First-principles data

gaseous GeH3Br, name: bromogermane; CCSD(T)//ωB97X-D3(BJ); vertical IP: 10.57 eV
monoclinic IGZO in P2/m, S-on-O substitution, Ga and Zn ordered in rows, charge +1, spin 1/2, on the O site with 2 Ga and 2 Zn at a mean 2.03 Å, about Cs symmetry, nucleus: Zn with 4 O at 1.91 to 2.02 Å and 1 S at 2.46 Å, 2.46 Å from the atom with the most spin; PBEsol on HSE06 geometries (remark: this charge is never the stable one; the isotropic part lacks core polarization); a_iso(⁶⁷Zn): -15.5 MHz; ⁶⁷Zn dipolar hyperfine coupling T (A∥ = a_iso + 2T): 6.64 MHz
the reaction EtCpH* → (EtCp)* + H* on Al/Ni-terminated NiAl(110), EtCpH: 1-ethylcyclopentadiene; r2SCAN+rVV10//rev-vdW-DF2 (remark: not checked against measurements); ΔE_rxn (species adsorbed separately): -0.42 eV
gaseous bis(N,N'-diisopropylacetamidinato)magnesium (Mg(iPr-amd)2), C atom (bonded to H, N and 2 C; one of 4 alike), isolated molecule; r2SCAN ΔSCF on r2SCAN+rVV10 geometries (remark: its lab check passed, but lacked some of these elements); carbon 1s ionisation energy referred to the vacuum level and calibrated against one measured line: 290.88 eV; shift in C 1s core ionisation energy relative to carbon attached to 4 H in CH4 gas: 0.04 eV; C 1s initial-state shift vs. C bound to 4 H in CH4(g): 1.23 eV; C 1s final-state shift (screening part only) vs. C bonded to 4 H in CH4(g): -1.19 eV
amorphous Al2O3 with 7.2 OH per 100 Å² of surface, reaction MoCp2H2 → MoH(C5H5)2* + H* (MoCp2H2 = bis(cyclopentadienyl)dihydridomolybdenum), 1.11 nm² cell; rev-vdW-DF2//r2SCAN+rVV10 (remark: r2SCAN+rVV10 missed its lab check on barriers; one patch of a glass that a learned potential made; the slab has a lower form); activation barrier from the adsorbed state: 1.98 eV; ETS relative to the separated reactants: 0.98 eV
the reaction Co(acac)2* → Co(CH3C(O)CHC(CH2)O)(acac)* + H* on Al/Co-terminated CoAl(110), acac: acetylacetonate; harmonic transition-state theory on optB88-vdW//rev-vdW-DF2 (remark: the same calculation in rev-vdW-DF2 missed its lab check on barriers; the program warned about an electronic state); log10 kb (s⁻¹ per site, unit coverages) at 300 °C: 4.0
free-standing 2H-WSe2 monolayer containing Fe_W beside V_Se; r2SCAN+rVV10 (remark: not checked against measurements); E_bind (energy released on pairing) for neutral pair from neutral constituents: 1.05 eV
Sb-doped tetragonal (P42/nmc) ZrO2 with Sb on 18.8% of cation sites and compensating vacancies on 4.69% of O sites, stress-free, one quasi-random Zr26Sb6O61 cell; r2SCAN+rVV10 (remark: not checked against measurements; the tetragonal cell is distorted, and is tetragonal only on average); arithmetic mean of the Voigt and Reuss bulk moduli: 163 GPa; Hill average of the shear modulus, μH: 64 GPa
substitutional aluminum on an titanium site in a-TiB2, mean over sites; PBEsol on r2SCAN geometries (remark: not checked against measurements; a learned potential made the glass; other atoms move most in some hops; some hops end in hardly any well; sites were chosen for an easy hop of the host's atom); hopping barrier to a neighbouring vacant Ti site: 0.86 eV; Ea(vacancy hop) − Ea(Ti self-hop), from barrier difference minus vacancy binding: -1.02 eV
clean W(110), reaction Hf(NO3)4 → HfN4O12* (with its ring open) at a full inhibitor layer of bis(dimethylamino)dimethylsilane (bound by SiMe2(NMe2)2 → SiC4H12N* + C2H6N*; 1.3 per nm²), 1.48 nm² cell, gas at 10 Pa; transition-state theory on r2SCAN+rVV10 (remark: not checked against measurements; a product has no bond to the surface, and might desorb; other bonds change too; with estimated vibrations); log10 of the reverse rate constant in s⁻¹ at 250 °C: -59.5
gas-phase EI fragmentation pathway SbFBr2 + e⁻ → SbBr2 + F⁺ + 2e⁻; B2GP-PLYP-D3(BJ)//ωB97X-D3(BJ) (remark: not checked against measurements); thermochemical threshold at 0 K: 21.87 eV
cubic yttrium oxide in Ia-3, Sc-on-Y substitution, on the 8a site with 6 O neighbours at a mean 2.28 Å; HSE06 (remark: this charge state isn't settled); r_min(Sc–O), charge state q = +2: 2.00 Å; displacement of Sc from the lattice site in charge state +2: 0.34 Å
gaseous CF3CH2, name: 2,2,2-trifluoroethyl radical; B2GP-PLYP-D3(BJ)//ωB97X-D3(BJ); adiabatic electron affinity: 1.38 eV
aqueous [Ga(C3H2O4)2(H2O)2]⁻, octahedral, singlet, ligand bound by 4 carboxyl O; ligand, in any protonation state: malonate; ωB97M-V/SMD//B3LYP-D4 with 12 explicit outer waters; combined IAO charge of all outer-sphere H2O molecules: -0.08 e
free-standing rutile (P42/mnm) SnO2(110) slab with 4 cation layers, 2×1 cell, with 1 NH3 taken up on each face per 43 Å² cell; LDA on r2SCAN+rVV10 geometries (remark: not checked against measurements; sensitive to the arrangement of H); absolute vacuum-level difference between the two surfaces: 0.00 eV
polar o-ZrO2 with 9.38% of the cations replaced by Pb and 4.69% of the O sites left vacant as compensation, stress-free, one quasi-random Zr29Pb3O61 cell, lowest unconstrained path found for polarization reversal in 32 formula units; LDA (remark: not checked against measurements); barrier height for polarization switching: 38.4 meV per formula unit
reaction Ru(C6H6)(chd)* → Ru(cyclo[CCHCHCHCHCH])(chd)* + H* on Ru(0001) precovered with 1.3 chd per nm², 1.59 nm² cell, chd: 1,3-cyclohexadiene; r2SCAN+rVV10//rev-vdW-DF2 (remark: the same calculation in rev-vdW-DF2 missed its lab check on clean surfaces' barriers; the search may have missed a lower arrangement of the layer); energy barrier for the surface reaction from the adsorbed initial state: 0.68 eV; ΔΔE_TS (covered − clean, each vs. gas phase): 0.58 eV
amorphous SiO2 of ordinary density, built by bond switching, one Kr atom, at one cell's bottleneck, in a ring of 7 Si and 7 O atoms, centred 2.3 Å from the nearest atom of the undisturbed glass, closest contact Kr to O 2.68 Å; r2SCAN+rVV10 (remark: this method missed its lab check on average over such films; the glass is a bond-switching model); activation energy for permeation, from the gas phase to the top of the easiest path through the glass: 1.49 eV; activation energy for diffusion, from the most stable site to the top of the easiest path through the glass: 1.62 eV; ZPE correction to the activation energy of permeation: 0.02 eV
a Si dangling bond (backed by three Si) with added H near the interface of Al2O3 on Si(001), 0.6 Å into the Si from interface 2, the lower (001) face of Si against Al2O3; HSE06 (remark: one site in one model; a lower structure may be missing; this method missed its lab check); energy change on passivation, with atoms exchanged with H2 molecules and the Fermi level at the centre of the silicon band gap (negative if energy is released): -1.21 eV
hydroxylated monoclinic ZrO2(-111), with 4.5 bridging OH per nm², bis(ethylcyclopentadienyl)ruthenium adsorbed on a full inhibitor layer of trimethoxy(propyl)silane (bound by Si(nPr)(OMe)3 + H* → SiC5H13O2* + CH4O; 2.3 per nm²), 1.33 nm² cell; r2SCAN+rVV10; closest approach of the molecule's C to any inhibitor H atom: 2.57 Å; elevation of the precursor's Ru above the highest non-hydrogen atom of the undisturbed layer: 2.2 Å; Bader charge of the adsorbate: 0.01 e
cubic rhodium in Fm-3m, Ge substituting for Rh at the (111) coherent twin boundary; PBEsol on r2SCAN geometries (remark: not checked against measurements); segregation energy at the site closest to the fault plane (negative = bound): -0.066 eV; E_seg at the most stable site near the fault, negative for binding: -0.053 eV
layered hexagonal (held flat) GaN, clamped to the wurtzite phase's (0001) plane at -2% biaxial strain; HSE06 on r2SCAN+rVV10 geometries (remark: not checked against measurements); relative energy with respect to the wurtzite film: 693.9 meV per formula unit
gas-phase HfH3Cl fragmenting into HfH3 and atomic chlorine; r2SCAN-D4//ωB97X-D3(BJ) (remark: not checked against measurements); bond dissociation energy D_0: 5.61 eV
an isolated pair of neutral I and Hf atoms, lowest electronic state found, the interaction energy over the bare nuclei's repulsion; scalar-relativistic r2SCAN (remark: not checked against measurements); V(r)/[Z₁Z₂e²/(4πε₀r)] at a separation of 0.9 Å: 0.00754; V(r)/[Z₁Z₂e²/(4πε₀r)] at a separation of 1 Å: 0.00540
Mg3TiNi2 in Fd-3m, r2SCAN structure; PBEsol + Boltzmann transport with a constant mean free path (remark: the same calculation in r2SCAN missed its lab check); Hall carrier concentration nH at 295 K (from the magnitude of the mean RH): 2.44 ×10²² cm⁻³; Hall mobility at 295 K normalized to a 1 nm mean free path: 1.12 cm2/V·s
gas-phase reaction Ga(Me-amd)3 → Ga(Me-amd)2 + Me-amd, Me-amd: N,N'-dimethylacetamidinato; ωB97M(2)//PBE0-D3(BJ) (remark: not checked against measurements); bond dissociation enthalpy (BDE) at 298 K: 364.2 kJ/mol
interstitial O near the interface of amorphous HfO2 on amorphous InGaZnO4, 3.9 Å into the amorphous HfO2 from interface 1, bonded to 3 Hf + 1 O at charge +2, bonded to 3 Hf at charge -2; HSE06 (remark: one site in one model); net spin moment of the cell at charge -1: 1 Bohr magnetons; nearest-neighbor distance of the O atom, to Hf, charge state -1: 2.018 Å; net atomic charge on the O atom from IAO population analysis, charge state -1: -0.77 e; Hirshfeld spin on the main spin-bearing atom, O, q = -1: 0.62 Bohr magnetons
clean Ge(001)-(2×1), neutral Ga atom on Ge's site, 1.28 nm² cell; HSE06-D3(BJ)//r2SCAN+rVV10 (remark: r2SCAN+rVV10 missed its lab check; may include the trapping of the dopant's carrier); energy change on moving the atom from the ninth to the sixth layer: -0.02 eV
N_O in amorphous In-Ga-Zn-O (In:Ga:Zn = 2:1:2), at an O site originally bonded to Ga at 1.90 Å, Zn at 2.05 Å, Zn at 2.05 Å, Zn at 2.05 Å; HSE06 (relaxed in HSE06) (remark: a learned potential made the glass; not checked against measurements, and a related check on crystals missed; one site in one model); ΔE_rxn of O vacancy filling (½N2 reference, charge 0 → -1, EF = EC, negative when favored): -0.12 eV
gas-phase reaction Zr(OiPr)4 → Zr(OiPr)3 + OiPr; ωB97M-V//PBE0-D3(BJ) (remark: not checked against measurements); bond dissociation enthalpy (BDE) at 298 K: 479.3 kJ/mol; G(products) − G(reactants) at 298 K and 1 bar: 421 kJ/mol; G(products) − G(reactants) at 500 K and 1 bar: 377 kJ/mol; G(products) − G(reactants) at 700 K and 1 bar: 334 kJ/mol
dissociation of adsorbed CH2CH2I into adsorbed CH2ICH and H on Mo(110); harmonic transition-state theory on RPBE//rev-vdW-DF2 (remark: a reactant or product has no intact minimum); log10(k1/s⁻¹), forward step, T = 200 °C: 8.5; log10(k1/s⁻¹), forward step, T = 300 °C: 9.4; log10(k1/s⁻¹), forward step, T = 400 °C: 9.9
monoclinic HfO2 in P21/c, interstitial Hf, charge -1, spin 1/2, about C1 symmetry, nucleus: Hf with 7 O at 2.04 to 2.25 Å, 5.16 Å from the atom with the most spin; PBEsol on HSE06 geometries (remark: hardly checked against measurements for such a metal; the orbital term is left out, and may be large; the isotropic part lacks core polarization); Hf-177 isotropic HFCC: 23.8 MHz; axial part (A∥ − A_iso)/2 of the ¹⁷⁷Hf hyperfine tensor: 0.46 MHz